- methylated amorphous SiO₂ with 2.8 Si-CH₃/nm² and 1.4 OH/nm² (model of SiOCH), reaction O-H* + MoOF4 → O-MoF4(OH)*, 1.45 nm² periodic slab, gas held at 10 Pa: transition-state theory on HSE06-D3(BJ)//r2SCAN+rVV10 (remark: r2SCAN+rVV10 missed its lab check on sticking probabilities; a higher saddle may lie on the way; an unconfirmed saddle; one patch of a glass that a learned potential made; the product can fall back, so it assumes a further step that takes 1 s; the slab may have a lower form; with estimated vibrations) log10 of the net turnover frequency in s⁻¹ at 150 °C, neglecting competing reactions -10.8, log10 of the net turnover frequency in s⁻¹ at 250 °C, neglecting competing reactions -11.4, log10 of the net turnover frequency in s⁻¹ at 350 °C, neglecting competing reactions -11.7, log10 of the net turnover frequency in s⁻¹ at 450 °C, neglecting competing reactions -12.0